Compound; Symmetry; Case; Functional; Remark; Result
nickel monoaluminide (NiAl); Pm-3m; under (001)[100] shear, all other stress components relaxed; DFT (r2SCAN); -; "Ni–Ni distance for the most elongated Ni–Ni neighbor pair under 0% shear strain 2.860 Å; Ni–Ni distance for the most elongated Ni–Ni neighbor pair under 1.4% shear strain 2.861 Å; Ni–Ni distance for the most elongated Ni–Ni neighbor pair under 3.5% shear strain 2.866 Å; Ni–Ni distance for the most elongated Ni–Ni neighbor pair under 7% shear strain 2.884 Å; Ni–Ni distance for the most elongated Ni–Ni neighbor pair under 10.5% shear strain 2.914 Å; Ni–Ni distance for the most elongated Ni–Ni neighbor pair under 14% shear strain 2.958 Å"
Ru; Fm-3m; under a constant hydrostatic tension of 2 GPa, in shear on (111) along [11-2], other stresses relaxed, stress and strain counted from the hydrostatic state; DFT (r2SCAN); past the first instability in r2SCAN; "ρv² of the slowest elastic wave under 10.5% shear strain 127.7 GPa; ρv² of the slowest elastic wave under 14% shear strain 98.5 GPa; ρv² of the slowest elastic wave under 21% shear strain 6.2 GPa"
w-indium nitride; -; point defect Si(In), defect charge +1, concentration 1e20 cm⁻³, carrier-phonon scattering not included; PBEsol (partly with r2SCAN force constants) + T-matrix and Boltzmann transport; "the same calculation in r2SCAN missed its lab check on dopants that give free carriers; the host's gap nearly or wholly closes in this functional"; "mean rate of pure mass-difference scattering of phonons by defects at 0.5 THz 0.012 ns⁻¹; mean rate of pure mass-difference scattering of phonons by defects at 1 THz 0.18 ns⁻¹; mean rate of pure mass-difference scattering of phonons by defects at 1.5 THz 0.84 ns⁻¹; mean rate of pure mass-difference scattering of phonons by defects at 2 THz 2.5 ns⁻¹; mean rate of pure mass-difference scattering of phonons by defects at 3 THz 20 ns⁻¹; mean rate of pure mass-difference scattering of phonons by defects at 4 THz 50 ns⁻¹"
polar orthorhombic (Pca21) Hf0.5Zr0.5O2 with N on 3.12% of the anion sites and F on 3.12% of the anion sites; -; stress-free, one quasi-random Hf16Zr16O60N2F2 cell; r2SCAN+rVV10; -; "mean static dielectric constant at fixed strain 22.5; ε_11^S (static, a = long axis) 19.9; constant-strain static dielectric constant, b-axis component 23.6; ε_33^S (static, polar axis c) 24.0"